First-principles data

## cubic BaTiO3 [Pm-3m, #221]
HISS results
computed VBM–CBM gap: 3.99 eV
observed: band gap = 3.41 eV (thermal gap from high-temperature equilibrium conductivity (above 600 C), conductivity minimum vs PO2)

## orthorhombic VRe [Imma, #74]
revTPSS results
volume per atom: 13.7 Å³ per atom

## NaLaTi2O6 [P4/mmm]
MACE-MPA-0 (machine-learned potential) results
lowest zone-centre optic mode frequency (negative when imaginary): -40.15 cm⁻¹

## triclinic C8H5ClAs4 [P-1, #2]
r2SCAN+D4 results
volume per atom: 15.3 Å³ per atom

## tetragonal Au4Si [I4/m, #87]
PBEsol results
computed VBM–CBM gap: 0.00 eV

## monoclinic MnAu3Mg [P21/m, #11], on the lattice of MnAu3Al
r2SCAN+rVV10 results
N(E) within ~0.2 eV of EF: 0.343 states/eV per atom
electron spin polarization in an energy window around EF: -20.09 %
largest single-site spin moment (m_max): 4.219 μB

## orthorhombic AgHgSI [Pmma, #51], +2.4% biaxial strain in the (001) plane
r2SCAN results
electron band mass: 0.26 m_e

## orthorhombic PdPt2AgO6 [Cmmm, #65], +2.4% biaxial strain in the (001) plane
SOGGA results
optical reflectance for 589 nm light: 43.21 %
index of refraction at 589 nm: 3.744
absorption index k at 589 nm: 1.967
index of refraction at 193 nm: 1.626
absorption index k at 193 nm: 1.459

## monoclinic Rb2Al2Se3S [Pm, #6]
LDA results
heat of formation: -1.17 eV per atom

## monoclinic Na2Se5 [C2/m, #12]
PET-MAD-S 1.6 (machine-learned potential) results
heat of formation: -0.56 eV per atom

## tetragonal La2TiZnSb2O2 [P-4m2, #115]
r2SCAN results
N(E) within ~0.2 eV of EF: 0.575 states/eV per atom

## Co2Pd3Fe4 [C2/m]
PET-OMat-S (machine-learned potential) results
isotropic shear modulus μ (Hill approximation): 40.28 GPa
isotropic Young's modulus in the Voigt–Reuss–Hill (VRH) scheme: 110.2 GPa
Hill-averaged Poisson ratio: 0.367
aggregate compressional wave velocity VP: 4.537 km s⁻¹
transverse elastic wave velocity in the polycrystal: 2.076 km s⁻¹
θD from the mean sound velocity: 296.0 K

## rhombohedral Pb2Se3 [R-3m, #166]
HSE06 results
computed VBM–CBM gap: 0.00 eV

## monoclinic PdFe2Te4 [C2/m, #12], spins parallel
PBEsol results
volume per atom: 20.6 Å³ per atom

## orthorhombic PbSn2HgSe4 [Cmmm, #65]
PBEsol results
relative energy vs. P2/m ordering: -2.623 meV atom⁻¹

## trigonal FePbTeO6 [P-31m, #162]
LDA results
N(E) within ~0.4 eV of EF: 0.334 states/eV per atom
electron spin polarization in an energy window around EF: -63.76 %
largest single-site spin moment (m_max): 1.767 μB